{"compound": "In3CuAl3Ge2", "space_group": "P-62m", "method": "PBEsol", "E_form [eV per atom]": 0.04}
{"compound": "Pt2BiSbAs2", "space_group": "P21", "method": "optPBE-vdW", "E_form [eV per atom]": -0.36}
{"compound": "MnFePtNi9", "space_group": "P4mm", "method": "WC", "remark": "doubtful: it includes the strain energy of another functional's geometry", "E_form [eV per atom]": -0.08}
{"compound": "Sr2LuAsO6", "space_group": "C2/m", "method": "MACE-MPA-0 (machine-learned potential)", "E_form [eV per atom]": -2.81}